Calculated properties

| crystal | symmetry | case | method | highest stable charge [e] | lowest stable charge [e] |
|---|---|---|---|---|---|
| WO3 (tungstia) | P21/c | carbon substitutional on tungsten (CW) | DD-RSH-CAM | 2 | -2 |